La-doped HfO2/SiO2 on Si(001), O atom (bonded to 1 Si at 1.62 Å, 1 Hf at 2.09 Å and 1 La at 2.65 Å; 0.2 Å into the amorphous HfO2 from the SiO2/HfO2 interface nearest the channel's upper face) in a stack by HSE06 (remark: one small model of the interface) => intrinsic-atomic-orbital (IAO) charge of O (ground state) -0.88 e
amorphous SiO2 film on a monolayer of MoS2, O atom (bonded to 1 S at 1.57 Å and 1 Si at 1.69 Å with an angle of 148°; 0.0 Å from the defect's centre; 0.3 Å into the amorphous SiO2 from the interface) at an O dangling bond (backed by one Si) (charge +1; 0.3 Å into the amorphous SiO2 from the interface) in a stack by HSE06 on HSE06+D3(BJ) geometries (remark: one small model of the interface; atoms move off their sites) => intrinsic-atomic-orbital (IAO) charge of O (ground state) -0.80 e